LC-ωPBE-D3(BJ)/SMD//B3LYP-D4 gives the aqueous cleavage of the Ge-Ge bond of Ge(OH)-Ge at a corner of a ten-atom cage cut from germanium and capped with H, as on a (111) face (a cluster model of germanium) by HF2⁻ (3 further explicit waters, etchant at 1 mol/L, associative path) (remark: this method missed its lab check) a ΔG(separated reactants → reactant complex) at 25 °C of 20.2 kJ/mol, a free energy of TS1 (Ge–F formation with H transfer) relative to the isolated reactants at 25 °C of 107.4 kJ/mol, a Gibbs free energy at 25 °C of adduct intermediate Int1 referenced to the infinitely separated reactants of 106.4 kJ/mol, a Gibbs energy of the 2nd intermediate with respect to the infinitely separated reactants at 25 °C (bond ruptured, new group attached to the centre) of 136.1 kJ/mol, a Gibbs free energy of intermediate 3 (bond cleaved, new group on the central atom) relative to the separated reactants at 25 °C of 158.2 kJ/mol and a Gibbs free energy of the product complex relative to the separated reactants at 25 °C of 29.9 kJ/mol.
ωB97M-V/SMD//B3LYP-D4 gives the aqueous SiF3-OSiH3 + HF2⁻ reaction (Si–O cleavage, SiO2 cluster model) (1 M etchant, 4 more waters treated explicitly, associative channel) (remark: this method missed its lab check) a ΔG(separated reactants → reactant complex) at 25 °C of 19.4 kJ/mol, a free energy of TS1 (Si–F formation with H transfer) relative to the isolated reactants at 25 °C of 25.1 kJ/mol, a Gibbs free energy at 25 °C of adduct intermediate Int1 referenced to the infinitely separated reactants of -22.4 kJ/mol, a Gibbs free energy of TS2 (Si–F bond formation and 3 H transfers) relative to the separated reactants at 25 °C of -3.4 kJ/mol, a ΔG of the second intermediate vs. separated reactants (adduct, 25 °C) of -48.2 kJ/mol and a ΔG(TS3, Si–O cleavage) vs. separated reactants at 25 °C of -22.4 kJ/mol.
LC-ωPBE-D3(BJ)/SMD//B3LYP-D4 gives the Si-C bond scission of SiF3-CH2F by water in aqueous solution (cluster model of an as-made or plasma-exposed low-k film) (associative reaction in pure water with 3 more waters included explicitly) (remark: this method missed its lab check) a ΔG(separated reactants → reactant complex) at 25 °C of 29.9 kJ/mol, a free energy of TS1 (Si–O formation with H transfer) relative to the isolated reactants at 25 °C of 41.4 kJ/mol, a Gibbs free energy change for forming the intermediate adduct from the separated reactants at 25 °C of 3.1 kJ/mol, a Gibbs free energy of TS2 (Si–C bond cleavage with H transfer) relative to the separated reactants at 25 °C of 128.2 kJ/mol and a Gibbs free energy of the product complex relative to the separated reactants at 25 °C of -94.9 kJ/mol.
LC-ωPBE-D3(BJ)/SMD//B3LYP-D4 predicts that the aqueous cleavage of the Si-Si bond of SiH(SiH3)2-SiH3 (a cluster model of silicon) by OH⁻ (2 further explicit waters, etchant at 1 mol/L, associative path) (remark: this method missed its lab check) has a ΔG(separated reactants → reactant complex) at 25 °C of 30.9 kJ/mol, a Gibbs free energy of the first transition state (Si-O bond formation) relative to the separated reactants at 25 °C of 45.8 kJ/mol, a Gibbs free energy at 25 °C of adduct intermediate Int1 referenced to the infinitely separated reactants of 32.8 kJ/mol, a G_rel of the second TS (Si–Si bond rupture, 25 °C, zero at the isolated reactants) of 66.5 kJ/mol, a Gibbs energy of the 2nd intermediate with respect to the infinitely separated reactants at 25 °C (bond ruptured, new group attached to the centre) of 54.8 kJ/mol and a ΔG(separated reactants → H-transfer TS3) at 25 °C of 53.6 kJ/mol.